Simulation summary

[r2SCAN] C1 Mo1 V1 (P21212): D_calc = 7.58 g/cc, formation energy with respect to competing phases = 48 meV/atom, cohesive energy Ec = 6.35 eV atom⁻¹, D(EF) = 0.56 per eV per atom
[r2SCAN] Bi3TaO8 (P-1): D_calc = 8.97 g/cc, formation energy with respect to competing phases = 14 meV/atom, cohesive energy Ec = 4.85 eV atom⁻¹